compound	space group	system	measured	theory	calculated band gap E$_{g}$ [eV]
ordered SnS$_{1.75}$Se$_{0.25}$	R3m, no. 160	at 6 gigapascals	-	MGGAC	1.68
27R-SiC	R3m	-1.6% biaxial strain in the (0001) plane	unstrained SiC (4H, P63mc): band gap 3.28 eV (300 K)	DFT (LDA)	1.89
Pb$_{2}$CdSnSe$_{4}$	R3m, no. 160	+0.8% strain applied along the [0001] axis	-	DD-PBE0	0.52
Ca$_{2}$BN$_{2}$Br	R$\bar{3}$m, no. 166	-	-	PBE0	4.84
Sr$_{2}$Cu$_{3}$AgTe$_{4}$	C222, no. 21	-	-	r²SCAN0	2.13
ordered In$_{0.8}$Ga$_{0.2}$As$_{0.2}$Sb$_{0.8}$	Imm2, no. 44	-	-	DFT-HSE06	0.18
ordered InP$_{0.6}$As$_{0.2}$Sb$_{0.2}$	Cm, no. 8	+2.25% equibiaxial strain in (001)	-	DFT-HSE06	0.54
SrZn2PtGe	I4mm	-	-	DFT-HSE06	0.00